Simulation summary

[ωB97M-V/SMD//B3LYP-D4 with no outer waters] [Sr(C₂O₄)(OH)(H₂O)₅]⁻(aq), distorted dodecahedral, singlet, ligand bound by 2 carboxyl O; ligand, in any protonation state: oxalate: IAO partial charge of Sr = 1.78 e, IAO charge of oxalate = -1.90 e, average IAO charge per water ligand = -0.01 e, intrinsic atomic orbital (IAO) charge of the hydroxo ligand = -0.81 e, most positive H atomic charge (IAO) = 0.422 e